compound & case & functional & remark & result \\
\hline
gaseous SbCl & name: antimony monochloride & binary-encounter-Bethe (BEB) theory on Hartree-Fock orbitals with an ωB97M-V threshold & not checked against measurements & peak total electron-impact ionization cross section 8.24 Å²; electron energy at the peak of the ionization cross section 56 eV \\
gaseous ZrClBr2 & name: dibromochlorozirconium & binary-encounter-Bethe (BEB) theory on Hartree-Fock orbitals with an ωB97M-V threshold & not checked against measurements; Hartree-Fock's electronic state may differ from DFT's & peak total electron-impact ionization cross section 14.8 Å²; electron energy at the peak of the ionization cross section 65 eV \\
gaseous AlMe2(StBu) & name: (tert-butanethiolato)dimethylaluminium & binary-encounter-Bethe (BEB) theory on Hartree-Fock orbitals with an ωB97M-V threshold & not checked against measurements & peak total electron-impact ionization cross section 23.2 Å²; electron energy at the peak of the ionization cross section 70 eV \\
gaseous IrCp(cod) & name: (1,5-cyclooctadiene)(cyclopentadienyl)iridium & binary-encounter-Bethe (BEB) theory on Hartree-Fock orbitals with an ωB97M-V threshold & not checked against measurements; Hartree-Fock's electronic state may differ from DFT's & peak total electron-impact ionization cross section 36.3 Å²; electron energy at the peak of the ionization cross section 74 eV \\
gaseous SnH3(OH) & name: trihydrido(hydroxo)tin & binary-encounter-Bethe (BEB) theory on Hartree-Fock orbitals with an ωB97M-V threshold & not checked against measurements & peak total electron-impact ionization cross section 6.61 Å²; electron energy at the peak of the ionization cross section 71 eV \\
gaseous CuCl(vtms) & name: chloro(vinyltrimethylsilane)copper & binary-encounter-Bethe (BEB) theory on Hartree-Fock orbitals with an ωB97M-V threshold & not checked against measurements; its ionization threshold is unsure; Hartree-Fock's electronic state may differ from DFT's & peak total electron-impact ionization cross section 21.3 Å²; electron energy at the peak of the ionization cross section 80 eV \\
gaseous Ti(O)H2 & name: dihydridooxotitanium & binary-encounter-Bethe (BEB) theory on Hartree-Fock orbitals with an ωB97M-V threshold & not checked against measurements; Hartree-Fock's electronic state may differ from DFT's & peak total electron-impact ionization cross section 5.89 Å²; electron energy at the peak of the ionization cross section 76 eV \\
gaseous thiophene & - & binary-encounter-Bethe (BEB) theory on Hartree-Fock orbitals with an ωB97M-V threshold & - & peak total electron-impact ionization cross section 11.9 Å² \\